Simulation summary

formula  space group  case  method  remark  result
Ti2BC  Cmcm, no. 63  -  DFT (LDA)  -  net magnetization 0.0 μB per atom
Li2Mg5In2O9 (lithium magnesium indium oxide)  Cm, no. 8  -  G₀W₀@r²SCAN  -  calculated minimum direct gap minus fundamental gap from G0W0, excluding exciton binding 0.25 eV
SmAgTe2 (samarium silver telluride)  Pnma, no. 62  neutral Te vacancy (VTe)  r²SCAN+rVV10  4f moments left out  vacancy-induced change in total magnetic moment 0.00 μ_B
Heusler Ni2LiGe  -  -  DFT-r2SCAN  the magnetic order is undecided  highest magnetic moment on any atom 0.12 μ_B; μ_0M_s 0.06 T; magnitude of the spin polarisation P at the Fermi energy 22 %; lowest energy among non-FM spin configurations, referenced to FM 0.0 meV per magnetic atom
K2SnS3  Pnma  (001) surface  DFT-r2SCAN  -  ionisation energy 3.5 eV
Sn3WS5 (tin tungsten sulfide)  Pc, no. 7  -  HSE06+D3  -  mean atomic volume 21 Å³ per atom
Ir3Ga3Ge4  Im-3m  -  DFT-r2SCAN  -  density 10.79 g/cm^3; cohesive energy 4.94 eV atom⁻¹; DOS at EF 0.278 per eV per atom
MgAuTe2 (magnesium gold telluride)  P-3m1, no. 164  (10-13) surface  r²SCAN+rVV10  perhaps lowered by a distortion  surface formation energy 0.3 J m⁻²